formula & space group & method & result \\
\hline
InCuRh2B & P4/mmm & MACE-MPA-0 (machine-learned potential) & Hill-averaged shear modulus G_H 57.70 GPa; isotropic Young's modulus in the Voigt–Reuss–Hill (VRH) scheme 156.0 GPa; elastic constant C11 322.6 GPa; elastic constant C12 139.7 GPa; elastic constant C13 97.70 GPa; elastic constant C33 276.5 GPa \\
Cd2MnI5Cl & Cm & rVV10 & Hill-averaged shear modulus G_H 8.68 GPa; isotropic Young's modulus in the Voigt–Reuss–Hill (VRH) scheme 22.78 GPa; largest normal-mode wavenumber at the simulation cell's Brillouin-zone center 190.7 cm^-1; largest local magnetic moment (spin contribution) 4.387 μB; ΔH_mix relative to Cd2MnI6 (P-31m) and Cd2MnCl6 (P-31m) 10.04 meV/atom; ν_H 0.312 \\
Zr2ScN3 & Immm & PET-MAD-S 1.6 (machine-learned potential) & Hill-averaged shear modulus G_H 151.9 GPa; isotropic Young's modulus in the Voigt–Reuss–Hill (VRH) scheme 370.2 GPa; ν_H 0.218; polycrystalline longitudinal elastic wave velocity v_l 8.183 km s⁻¹; S-wave velocity of the polycrystalline material 4.912 km s⁻¹; Debye characteristic temperature from elastic data 709.8 K \\
AgCu3ScMg & R3m & PET-OMat-S (machine-learned potential) & Hill-averaged shear modulus G_H 38.42 GPa; isotropic Young's modulus in the Voigt–Reuss–Hill (VRH) scheme 101.1 GPa; largest normal-mode wavenumber at the simulation cell's Brillouin-zone center 282.5 cm^-1; ΔH_mix relative to MgScCu4 (F-43m) and MgScAg4 (F-43m) 24.17 meV/atom; ν_H 0.315; polycrystalline longitudinal elastic wave velocity v_l 4.710 km s⁻¹ \\
AlGa2BAs4 & P3m1 & PET-OMat-S (machine-learned potential) & Hill-averaged shear modulus G_H 43.30 GPa; isotropic Young's modulus in the Voigt–Reuss–Hill (VRH) scheme 107.9 GPa; elastic constant C11 125.8 GPa; elastic constant C12 44.34 GPa; elastic constant C13 32.40 GPa; elastic constant C33 170.9 GPa \\
Hg2Mg2Se3Te & P-4m2 & PET-OMat-S (machine-learned potential) & Hill-averaged shear modulus G_H 13.46 GPa; isotropic Young's modulus in the Voigt–Reuss–Hill (VRH) scheme 36.37 GPa; elastic constant C11 65.50 GPa; elastic constant C12 24.42 GPa; elastic constant C13 34.82 GPa; elastic constant C33 48.24 GPa \\
AlPt2ScCa & I-4m2 & PET-OMAD-S (machine-learned potential) & Hill-averaged shear modulus G_H 25.09 GPa; isotropic Young's modulus in the Voigt–Reuss–Hill (VRH) scheme 69.43 GPa; elastic constant C11 111.0 GPa; elastic constant C12 90.53 GPa; elastic constant C13 82.90 GPa; elastic constant C33 176.4 GPa \\
W5Ti2 & R-3m & EAM (force field) & Hill-averaged shear modulus G_H 113.0 GPa; isotropic Young's modulus in the Voigt–Reuss–Hill (VRH) scheme 289.5 GPa; elastic constant C11 385.7 GPa; elastic constant C12 147.6 GPa; elastic constant C13 129.8 GPa; elastic constant C33 394.2 GPa \\
Ti2VSiC4 & P3m1 & MACE-MPA-0 (machine-learned potential) & Hill-averaged shear modulus G_H 58.25 GPa; isotropic Young's modulus in the Voigt–Reuss–Hill (VRH) scheme 155.1 GPa; elastic constant C11 250.7 GPa; elastic constant C12 116.9 GPa; elastic constant C13 95.21 GPa; elastic constant C33 260.9 GPa \\
PbGe3Si & Imm2 & PET-OMAD-S (machine-learned potential) & Hill-averaged shear modulus G_H 21.89 GPa; isotropic Young's modulus in the Voigt–Reuss–Hill (VRH) scheme 57.92 GPa; ν_H 0.323; polycrystalline longitudinal elastic wave velocity v_l 3.759 km s⁻¹; S-wave velocity of the polycrystalline material 1.921 km s⁻¹; Debye characteristic temperature from elastic data 218.0 K \\
In2Al2AsBi3 & P3m1 & PET-OMAD-S (machine-learned potential) & Hill-averaged shear modulus G_H 16.10 GPa; isotropic Young's modulus in the Voigt–Reuss–Hill (VRH) scheme 42.81 GPa; elastic constant C11 65.13 GPa; elastic constant C12 32.70 GPa; elastic constant C13 25.44 GPa; elastic constant C33 78.76 GPa \\
CdSc3Ag2 & P4/mmm & PET-MAD-S 1.6 (machine-learned potential) & Hill-averaged shear modulus G_H 36.25 GPa; isotropic Young's modulus in the Voigt–Reuss–Hill (VRH) scheme 93.67 GPa; elastic constant C11 104.3 GPa; elastic constant C12 62.48 GPa; elastic constant C13 59.66 GPa; elastic constant C33 103.7 GPa \\
MoW2Ta & C2/m & SevenNet-l3i5 (machine-learned potential) & Hill-averaged shear modulus G_H 73.63 GPa; isotropic Young's modulus in the Voigt–Reuss–Hill (VRH) scheme 203.0 GPa; ν_H 0.379; polycrystalline longitudinal elastic wave velocity v_l 4.816 km s⁻¹; S-wave velocity of the polycrystalline material 2.128 km s⁻¹; Debye characteristic temperature from elastic data 281.1 K \\
Al4InN3As2 & R3m & MACE-MPA-0 (machine-learned potential) & Hill-averaged shear modulus G_H 35.78 GPa; isotropic Young's modulus in the Voigt–Reuss–Hill (VRH) scheme 96.60 GPa; elastic constant C11 145.8 GPa; elastic constant C12 79.74 GPa; elastic constant C13 77.96 GPa; elastic constant C33 216.8 GPa \\
Ti3Te & Cmcm & MACE-MPA-0 (machine-learned potential) & Hill-averaged shear modulus G_H 26.64 GPa; isotropic Young's modulus in the Voigt–Reuss–Hill (VRH) scheme 74.16 GPa; ν_H 0.392; polycrystalline longitudinal elastic wave velocity v_l 4.928 km s⁻¹; S-wave velocity of the polycrystalline material 2.077 km s⁻¹; Debye characteristic temperature from elastic data 265.7 K \\
In2Au4SbBi & Fmmm & PET-OMat-S (machine-learned potential) & Hill-averaged shear modulus G_H 8.94 GPa; isotropic Young's modulus in the Voigt–Reuss–Hill (VRH) scheme 25.54 GPa; ν_H 0.429; polycrystalline longitudinal elastic wave velocity v_l 2.504 km s⁻¹; S-wave velocity of the polycrystalline material 0.885 km s⁻¹; Debye characteristic temperature from elastic data 103.1 K \\